a-SiO2 terminated by OH at an areal density of 4.1 nm⁻², band of the Si-O stretch of OH bonded to Si (mixed with the bend of OH bonded to Si; motion of the slab's own bonds; the higher in wavenumber of 2 such; one mode per cell) at the reacting site after the step O-H* + O-MoCl4* → (O)2MoCl3* + HCl (earlier: MoCl5 binds at O-H and loses Cl as HCl), 1.5 nm² cell
functional: r2SCAN+rVV10
remark: such values missed their lab check in r2SCAN+rVV10; one small patch, and a learned potential made the glass; the product may have lower forms
harmonic vibrational frequency: 1065 1/cm

hydroxylated (-111) face of monoclinic-phase HfO2 with singly coordinated OH at 2.3 nm⁻² and bridging OH at 2.3 nm⁻², band of the Hf-O stretch of OH bonded to two Hf (mixed with the bend of OH bonded to two Hf; one mode per cell) at the reacting site after the step O-H* + O-Hf(OH)3* → (O)2Hf(OH)2* + H2O (earlier: HfCl4 binds at O-H and loses Cl as HCl, then H2O replaces the grafted group's Cl with OH, releasing HCl (three times)), 1.3 nm² cell
functional: DFT (PBEsol)
remark: such values missed their lab check in r2SCAN+rVV10; the product may have lower forms
harmonic vibrational frequency: 578 1/cm